First-principles data

Within r2SCAN+rVV10, one Mo atom on a substrate-free 1H-WSe₂ single layer with an isolated Se vacancy in the upper atomic plane of Se (where it lands from above) is found to have a Bader charge of Mo of 0.44 e, a local magnetic moment on the Mo atom from Hirshfeld partitioning of 1.84 Bohr magnetons, a total magnetic moment of 2 Bohr magnetons and a minimum Mo–W separation of 2.57 angstrom.
A surface Mo atom (bonded to H and 10 Mo, and to C of the adsorbate; level with the adsorbate-free surface's top heavy atom; one of 4 alike) beside intact adsorbed HfCp2Me2 on bare Mo(110) slab (coverage 0.89 per nm²) was studied in r2SCAN on r2SCAN+rVV10 geometries (remark: partly dissociated, with a bond stretched by over 18%; at best metastable, as a reacted form is lower), where its ground-state QTAIM charge of Mo equals 0.09 e, its q_Bader(Mo) with the core hole (hole charge included) equals -0.35 e and its max–min spread in initial-state Mo 3d5/2 chemical shifts among like atoms equals 0.09 eV.
Within r²SCAN, an excess Mo atom in non-crystalline Ta₇₅Si₂₅ (relaxed from the largest voids, mean over sites) (remark: a learned potential made the glass) is found to have an electrons lost by Mo at the lowest-barrier hop's transition state (Bader analysis) of -0.50 e, a Bader volume of Mo at the transition state of the easiest hop of 17.4 Å³, a local moment on the Mo atom at the top of the lowest migration barrier of 0.0 Bohr magnetons and a minimum Mo–neighbour separation at the saddle point of the most facile hop of 2.45 angstrom.
an extra Mo atom in borosilicate glass with four B to 15 Si (charge +1, mean over cells) was studied in r²SCAN (remark: the glass is a bond-switching model), where its Bader charge on the molybdenum (Mo) atom before migration equals 0.88 e, its M_tot (initial state of migration) equals 5 Bohr magnetons, its minimum Mo–neighbour separation at the beginning of the migration path equals 2.22 angstrom and its E_strain of the glass (initial state of migration) equals 0.46 eV.
Within r2SCAN on r2SCAN+rVV10 geometries, a Mo atom (in C10H24MoN3; bonded to 3 N, and to Si of the surface) of the adsorbed product of the step Si-H* + Mo(NtBu)2(NMe2)2 → Si-Mo(NtBu)2(NMe2)* + HNMe2 on hydrogen-passivated Si(100)-2×1 surface with a single H on every dimer atom (coverage 0.85 per nm²) (remark: the product may have lower forms) is found to have a ground-state QTAIM charge of Mo of 1.88 e, a q_Bader(Mo) with the core hole (hole charge included) of 1.43 e and a number of electrons gained by the adsorbate on core-hole formation from Bader analysis, which overestimates the charge transfer of 0.52.
Cu-site Mo at the energy barrier top for 1/2[1-10] shear on (110) in Cu (space group Fm-3m) was studied in r²SCAN, where its Bader charge on Mo at the site closest to the fault plane equals 0.60 e, its nearest-neighbour distance of Mo at the site closest to the fault plane equals 2.413 angstrom, its QTAIM charge of Mo at a site remote from the fault equals 0.56 e, its Mo nearest-neighbour distance far from the fault plane equals 2.564 angstrom and its relaxation volume at a bulk-like site far from the fault plane equals 5.5 Å³.
Within r²SCAN, Mo-for-Ru substitution in amorphous Ru₅₀Zr₅₀ (mean over sites) (remark: a learned potential made the glass) is found to have a Bader charge of Mo of -0.56 e, a Bader region volume of the Mo atom of 20.5 Å³, a magnetic moment of the molybdenum atom, m(Mo) of 0.0 Bohr magnetons and a distance between Mo and the closest atom of 2.49 angstrom.
Within r²SCAN, Mo on Ru's site in amorphous Ru37Ta37N26 (mean over sites) (remark: a learned potential made the glass) is found to have a Bader charge of Mo of 0.38 e, a Bader region volume of the Mo atom of 15.2 Å³, a magnetic moment of the molybdenum atom, m(Mo) of 0.0 Bohr magnetons and a distance between Mo and the closest atom of 2.27 angstrom.
A Mo atom (bonded to 2 O and 2 Cl, and to N of the surface) of intact adsorbed MoO2Cl2 on clean AlN(10-10) slab (coverage 1.08 per nm²) was studied in r2SCAN on r2SCAN+rVV10 geometries (remark: partly dissociated, with a bond stretched by over 18%; at best metastable, as a reacted form is lower), where its ground-state QTAIM charge of Mo equals 2.48 e.
an excess Mo atom in non-crystalline GeO₂ (charge +1, mean over cells) was studied in r²SCAN (remark: a learned potential made the glass), where its Bader charge on the molybdenum (Mo) atom before migration equals 2.59 e, its M_tot (initial state of migration) equals 1 Bohr magnetons, its minimum Mo–neighbour separation at the beginning of the migration path equals 1.81 angstrom and its E_strain of the glass (initial state of migration) equals 12.20 eV.
Molybdenum diffusing by the vacancy mechanism in Al₂Cu (space group I4/mcm) (on Al's site, paired with a vacancy of Al) was studied in r²SCAN, where its net atomic charge of Mo from Bader analysis, lowest-energy state equals -0.13 e, its magnetic moment of Mo in the lowest-energy state equals 0.94 Bohr magnetons, its relaxation volume Ω_rel of the lowest-energy state equals -13.6 Å³, its closest Mo-Al contact in the lowest-energy structure equals 2.77 angstrom and its closest Mo-Cu contact in the lowest-energy structure equals 3.18 angstrom.
Within r²SCAN, Mo on Ti's site in Ti2AlN (space group P63/mmc) is found to have a Bader charge on Mo of -0.11 e, a Mo site moment, m(Mo) of 0.0 Bohr magnetons, a defect relaxation volume of -1.4 Å³, a nearest Mo–N separation of 2.16 angstrom and a nearest Mo–Al separation of 2.75 angstrom.
Within r²SCAN, Mo-for-Ti substitution in amorphous Ti₃₈B₂₅N₃₇ (mean over sites) (remark: a learned potential made the glass) is found to have a Bader charge of Mo of 1.11 e, a Bader region volume of the Mo atom of 13.7 Å³, a magnetic moment of the molybdenum atom, m(Mo) of 0.0 Bohr magnetons and a distance between Mo and the closest atom of 2.07 angstrom.
Molybdenum hopping between interstitial positions in CW (space group P-6m2) was studied in r²SCAN, where its net atomic charge of Mo from Bader analysis, lowest-energy state equals 0.24 e, its magnetic moment of Mo in the lowest-energy state equals 0.0 Bohr magnetons, its relaxation volume Ω_rel of the lowest-energy state equals 19.2 Å³, its closest Mo-C contact in the lowest-energy structure equals 2.16 angstrom and its closest Mo-W contact in the lowest-energy structure equals 2.32 angstrom.
an excess Mo atom in non-crystalline Ru₄₆W₂₈N₂₆ (relaxed from the largest voids, mean over sites) was studied in r²SCAN (remark: a learned potential made the glass), where its electrons lost by Mo at the lowest-barrier hop's transition state (Bader analysis) equals 1.22 e, its Bader volume of Mo at the transition state of the easiest hop equals 12.6 Å³, its local moment on the Mo atom at the top of the lowest migration barrier equals 0.0 Bohr magnetons and its minimum Mo–neighbour separation at the saddle point of the most facile hop equals 2.02 angstrom.
Molybdenum diffusing by the vacancy mechanism in NNb₂ (space group P-31m) (on Nb's site, paired with a vacancy of Nb) was studied in r²SCAN, where its net atomic charge of Mo from Bader analysis, lowest-energy state equals 0.39 e, its magnetic moment of Mo in the lowest-energy state equals 0.0 Bohr magnetons, its relaxation volume Ω_rel of the lowest-energy state equals -6.1 Å³ and its closest Mo-N contact in the lowest-energy structure equals 2.10 angstrom.
A Mo atom (in ClMoO2; bonded to 2 O and Cl, and to O of the surface) of the adsorbed product of the step MoO2Cl2 → MoO2Cl* + Cl* on clean (101)-oriented anatase-type TiO₂ surface (coverage 0.86 per nm²) was studied in r2SCAN on r2SCAN+rVV10 geometries (remark: the product may have lower forms; less sure, as electrons probably drifted into a level that the hole pulls down), where its q_Bader(Mo) with the core hole (hole charge included) equals 2.29 e and its number of electrons gained by the adsorbate on core-hole formation from Bader analysis, which overestimates the charge transfer equals 0.50.
Within r2SCAN on r2SCAN+rVV10 geometries, a Mo atom (bonded to 6 C) of intact adsorbed Mo(CO)6 on distorted, bare (100) slab of cubic TaN (coverage 0.65 per nm²) (remark: the thin slab distorts; the surface is metastable, as it has a lower form) is found to have a ground-state QTAIM charge of Mo of 1.31 e, a q_Bader(Mo) with the core hole (hole charge included) of 0.95 e and a number of electrons gained by the adsorbate on core-hole formation from Bader analysis, which overestimates the charge transfer of 0.89.
Within r²SCAN, an excess Mo atom in non-crystalline Hf₄₁Si₁₁N₄₈ (relaxed from the largest voids, mean over sites) (remark: a learned potential made the glass) is found to have an electrons lost by Mo at the lowest-barrier hop's transition state (Bader analysis) of 0.45 e, a Bader volume of Mo at the transition state of the easiest hop of 17.7 Å³, a local moment on the Mo atom at the top of the lowest migration barrier of 0.3 Bohr magnetons and a minimum Mo–neighbour separation at the saddle point of the most facile hop of 2.11 angstrom.